DFT results

Rb$_{2}$CrO$_{3}$ in C2/c, #15, double counting: following, kelvin: 600 | PBEsol+DMFT at 600 K | proportion of states on the magnetic ions at that gap's poorer edge 67 %
TiV$_{2}$I$_{6}$ in P$\bar{3}$m1, #164, double counting: following, kelvin: 600 | PBEsol+DMFT at 600 K | proportion of states on the magnetic ions at that gap's poorer edge 70 %
LaCrS$_{3}$ in Pnma, #62, double counting: following, kelvin: 600 | PBEsol+DMFT at 600 K | proportion of states on the magnetic ions at that gap's poorer edge 36 %
Mn$_{3}$WO$_{6}$ in R$\bar{3}$, #148 | PBEsol+DMFT at 600 K | proportion of states on the magnetic ions at that gap's poorer edge 2 %
Li2CrO3 in P6122, double counting: following, kelvin: 600 | PBEsol+DMFT at 600 K | proportion of states on the magnetic ions at that gap's poorer edge 68 %
double perovskite Ba2CoMoO6 | PBEsol+DMFT at 600 K | proportion of states on the magnetic ions at that gap's poorer edge 5 %
TlCoCl3 in P63/mmc | PBEsol+DMFT at 600 K | proportion of states on the magnetic ions at that gap's poorer edge 74 %
Li$_{9}$Fe$_{5}$O$_{14}$ in P1, #1, double counting: following, kelvin: 600 | PBEsol+DMFT at 600 K | proportion of states on the magnetic ions at that gap's poorer edge 40 %
Ni$_{2}$PdBr$_{6}$ in P$\bar{3}$m1, #164, double counting: following, kelvin: 600 | PBEsol+DMFT at 600 K | proportion of states on the magnetic ions at that gap's poorer edge 34 %
Ba$_{2}$MnRhO$_{6}$ in C2/m, #12, double counting: following, kelvin: 600 | PBEsol+DMFT at 600 K | proportion of states on the magnetic ions at that gap's poorer edge 0.0 %
FeNbV$_{2}$O$_{8}$ in Imm2, #44, double counting: following, kelvin: 600 | PBEsol+DMFT at 600 K | proportion of states on the magnetic ions at that gap's poorer edge 76 %
KNiMn3O8 in R-3m, double counting: following, kelvin: 600 | PBEsol+DMFT at 600 K | proportion of states on the magnetic ions at that gap's poorer edge 0.0 %
NaMnTiBr6 in P312, double counting: following, kelvin: 600 | PBEsol+DMFT at 600 K | proportion of states on the magnetic ions at that gap's poorer edge 86 %
lanthanum manganite in P2$_{1}$/c, #14, double counting: following, kelvin: 600 | PBEsol+DMFT at 600 K | proportion of states on the magnetic ions at that gap's poorer edge 69 %
Cs$_{2}$CoAs$_{2}$ in Amm2, #38, double counting: following, kelvin: 600 | PBEsol+DMFT at 600 K | proportion of states on the magnetic ions at that gap's poorer edge 0.0 %
double perovskite Ca$_{2}$NiWO$_{6}$ | PBEsol+DMFT at 600 K | proportion of states on the magnetic ions at that gap's poorer edge 1 %
Na$_{2}$FeO$_{3}$ in P$\bar{1}$, #2 | PBEsol+DMFT at 600 K | proportion of states on the magnetic ions at that gap's poorer edge 42 %
Li2FeGeO4 in Pmn21, double counting: following, kelvin: 600 | PBEsol+DMFT at 600 K | proportion of states on the magnetic ions at that gap's poorer edge 1 %
Cr$_{2}$RhO$_{4}$ in Fd$\bar{3}$m, #227, double counting: following, kelvin: 600 | PBEsol+DMFT at 600 K | proportion of states on the magnetic ions at that gap's poorer edge 37 %
VPS3 in C2/m, double counting: following, kelvin: 600 | PBEsol+DMFT at 600 K | proportion of states on the magnetic ions at that gap's poorer edge 54 %
K$_{2}$MnV$_{2}$O$_{7}$ in P$\bar{4}$2$_{1}$m, #113, double counting: following, kelvin: 600 | PBEsol+DMFT at 600 K | proportion of states on the magnetic ions at that gap's poorer edge 0.0 %
calcite-type chromium(III) borate | PBEsol+DMFT at 600 K | proportion of states on the magnetic ions at that gap's poorer edge 84 %
Cd$_{2}$FeO$_{4}$ in P2$_{1}$/c, #14, double counting: following, kelvin: 600 | PBEsol+DMFT at 600 K | proportion of states on the magnetic ions at that gap's poorer edge 42 %
Ac2NiTcO6 in P4/mmm, double counting: following, kelvin: 600 | PBEsol+DMFT at 600 K | proportion of states on the magnetic ions at that gap's poorer edge 53 %